{"formula": "Ca2LaBiO6", "sg": "R-3", "xc": "HSE06", "energy of formation [eV/atom]": -2.44}
{"formula": "NaGaPH", "sg": "P63mc", "xc": "r2SCAN", "energy of formation [eV/atom]": -0.47}
{"formula": "CsMnVF6", "sg": "P-31m", "xc": "BEEF-vdW", "remark": "doubtful: it includes the strain energy of another functional's geometry", "energy of formation [eV/atom]": -2.81}
{"formula": "Hf3Zr2C4N", "sg": "R3m", "xc": "PBEsol", "energy of formation [eV/atom]": -1.19}
{"formula": "BaGe2", "sg": "P6/mmm", "xc": "rMS-RPBEl", "energy of formation [eV/atom]": -0.49}
{"formula": "BaNiGe2", "sg": "R-3m", "xc": "optB88-vdW", "remark": "doubtful: it includes the strain energy of another functional's geometry", "energy of formation [eV/atom]": -0.52}
{"formula": "TaTi2", "sg": "Fd-3m", "xc": "BLYP", "remark": "doubtful: it includes the strain energy of another functional's geometry", "energy of formation [eV/atom]": 0.21}
{"formula": "Mo6RhPd", "sg": "Pm-3", "xc": "PBEsol", "energy of formation [eV/atom]": 0.03}